[HSE12s] MnNi2Zn (No. 139) (remark: doubtful: the run may have ended in a false, metastable or unconverged electronic or spin state): density of electronic states g(E) within roughly 0.2 eV on either side of the Fermi level = 0.355 states/eV per atom, spin polarisation near the Fermi level = -37.41 %, largest single-site spin moment (m_max) = 4.125 μ_B
[DFT-r2SCAN] MgSc3Fe2 (No. 123): density of electronic states g(E) within roughly 0.2 eV on either side of the Fermi level = 0.759 states/eV per atom
[r²SCAN+SOC] MgAg2Zn (Fm-3m), (110) surface, 11.3 Å film: density of electronic states g(E) within roughly 0.2 eV on either side of the Fermi level = 0.363 states/eV per atom
[DFT-r2SCAN] CoMoP2 (P63/mmc), (11-20) surface, 8.2 Å film: density of electronic states g(E) within roughly 0.2 eV on either side of the Fermi level = 0.685 states/eV per atom
[DFT (LDA)] (100) AuCu2In4 surface (No. 12), slab thickness = 3.6 Å: density of electronic states g(E) within roughly 0.2 eV on either side of the Fermi level = 0.545 states/eV per atom
[optPBE-vdW] PtCu (Pmc21), (110) surface, 11.4 Å film: density of electronic states g(E) within roughly 0.2 eV on either side of the Fermi level = 0.783 states/eV per atom
[vdW-DF-cx] (001) CoNi5 surface (No. 10), slab thickness = 6.0 Å: density of electronic states g(E) within roughly 0.2 eV on either side of the Fermi level = 1.523 states/eV per atom, spin polarisation near the Fermi level = -79.75 %, largest single-site spin moment (m_max) = 1.742 μ_B
[optPBE-vdW] Ti3MoCo2Si3 (Amm2), (010) surface, 5.4 Å film: density of electronic states g(E) within roughly 0.2 eV on either side of the Fermi level = 0.924 states/eV per atom, spin polarisation near the Fermi level = -21.51 %, largest single-site spin moment (m_max) = 0.626 μ_B
[WC] (100) CaRuCoSi2 surface (No. 119), slab thickness = 10.0 Å: density of electronic states g(E) within roughly 0.2 eV on either side of the Fermi level = 0.645 states/eV per atom
[r²SCAN+rVV10] (001) Au2Cu surface (No. 139), slab thickness = 17.2 Å (remark: doubtful): density of electronic states g(E) within roughly 0.2 eV on either side of the Fermi level = 0.252 states/eV per atom
[DFT-HSE06] (11-20) CoAgCu2 surface (No. 160), slab thickness = 7.8 Å: density of electronic states g(E) within roughly 0.2 eV on either side of the Fermi level = 0.298 states/eV per atom, spin polarisation near the Fermi level = -9.14 %, largest single-site spin moment (m_max) = 2.083 μ_B
[DFT-PBEsol] (100) Ti2VC3 surface (No. 139), slab thickness = 9.0 Å: density of electronic states g(E) within roughly 0.2 eV on either side of the Fermi level = 0.443 states/eV per atom
[DFT-r2SCAN] (001) Nb3WMo8 surface (No. 71), slab thickness = 4.7 Å: density of electronic states g(E) within roughly 0.2 eV on either side of the Fermi level = 1.577 states/eV per atom
[DFT (LDA)] YScGa (No. 129): density of electronic states g(E) within roughly 0.2 eV on either side of the Fermi level = 1.608 states/eV per atom
[DFT-PBEsol] TiV3 (Cmcm), (001) surface, 10.5 Å film: density of electronic states g(E) within roughly 0.2 eV on either side of the Fermi level = 1.608 states/eV per atom
[DFT-r2SCAN] (010) La3Au2Si4 surface (No. 12), slab thickness = 6.4 Å: density of electronic states g(E) within roughly 0.2 eV on either side of the Fermi level = 0.540 states/eV per atom